Computed values

Br3 H1 Sn1 (space group No. 14) by r2SCAN+rVV10 → field gradient Vzz (Sn) -8.25 ×10²¹ V/m², field gradient's asymmetry (Sn) 0.40, field gradient Vzz (H) 1.62 ×10²¹ V/m², field gradient's asymmetry (H) 0.03, quadrupole coupling size (H) 0.112 MHz, highest NQR line (H) 0.084 MHz
YAg3Zn2 (space group P63/mmc) by r2SCAN → field gradient Vzz (Y) -3.02 ×10²¹ V/m², field gradient's asymmetry (Y) 0.00, field gradient Vzz (Zn) 3.94 ×10²¹ V/m², field gradient's asymmetry (Zn) 0.00, quadrupole coupling size (Zn) 11.6 MHz, highest NQR line (Zn) 3.49 MHz
zirconium iridium silicide ZrIrSi2 (space group No. 63) by r2SCAN → field gradient Vzz (Zr) 4.81 ×10²¹ V/m², field gradient's asymmetry (Zr) 0.47, quadrupole coupling size (Zr) 20.5 MHz, highest NQR line (Zr) 5.90 MHz
Mg-Rh-Zn compound Mg6RhZn (space group No. 139) by r2SCAN → field gradient Vzz (Rh) -2.39 ×10²¹ V/m², field gradient's asymmetry (Rh) 0.00, field gradient Vzz (Zn) 2.76 ×10²¹ V/m², field gradient's asymmetry (Zn) 0.00, quadrupole coupling size (Zn) 8.13 MHz, highest NQR line (Zn) 2.44 MHz
ordered LaNi2Sb0.5P1.5 (space group No. 115) by r2SCAN → field gradient Vzz (La) 4.28 ×10²¹ V/m², field gradient's asymmetry (La) 0.47, quadrupole coupling size (La) 21.3 MHz, highest NQR line (La) 4.46 MHz, field gradient Vzz (Sb) -25.9 ×10²¹ V/m², field gradient's asymmetry (Sb) 0.00
rubidium magnesium bismuth antimonide RbMg4Bi2Sb (space group No. 123) by r2SCAN+rVV10 → field gradient Vzz (Sb) 0.107 ×10²¹ V/m², field gradient's asymmetry (Sb) 0.00, quadrupole coupling size (Sb) 1.40 MHz, highest NQR line (Sb) 0.420 MHz
huntite-type CeFe3(BO3)4 by r2SCAN+U → field gradient Vzz (Fe) -1.39 ×10²¹ V/m², field gradient's asymmetry (Fe) 0.55
La-Mg-Zn-Ga compound La2MgZn4Ga3 (space group No. 115) by r2SCAN → field gradient Vzz (La) 7.54 ×10²¹ V/m², field gradient's asymmetry (La) 0.67, quadrupole coupling size (La) 37.6 MHz, highest NQR line (La) 7.66 MHz, field gradient Vzz (Mg) -1.17 ×10²¹ V/m², field gradient's asymmetry (Mg) 0.00
potassium calcium fluoride K4CaF6 (space group No. 167) by r2SCAN → field gradient Vzz (Ca) 0.00 ×10²¹ V/m², field gradient Vzz (F) -0.58 ×10²¹ V/m², field gradient's asymmetry (F) 0.44
Pd-Pt-Bi compound Pd4PtBi (space group No. 12) by r2SCAN → field gradient Vzz (Bi) 9.31 ×10²¹ V/m², field gradient's asymmetry (Bi) 0.52, quadrupole coupling size (Bi) 95.0 MHz, highest NQR line (Bi) 15.5 MHz
Ca3Pd4 (space group R-3) by r2SCAN → field gradient Vzz (Ca) -1.28 ×10²¹ V/m², field gradient's asymmetry (Ca) 0.56, quadrupole coupling size (Ca) 1.26 MHz, highest NQR line (Ca) 0.261 MHz
Ni-Pd-Pt compound Ni2Pd6Pt (space group No. 12) by r2SCAN → field gradient Vzz (Ni) 2.51 ×10²¹ V/m², field gradient's asymmetry (Ni) 0.32, quadrupole coupling size (Ni) 9.81 MHz, highest NQR line (Ni) 4.99 MHz